First-principles data

Formula  Space group  System  Method  Shortest Pt–Se separation, defect charge -1 [Å]  Distance of the Pt atom from the lattice site, charge -1 [Å]  Shortest Pt–Se separation, defect charge -2 [Å]  Distance of the Pt atom from the lattice site, charge -2 [Å]
tetragonal MgZnSe2  P-4m2, No. 115  zinc-site platinum (Pt_Zn), atomically ordered alloy  DD-RSH-CAM  2.42  0.90  2.39  1.31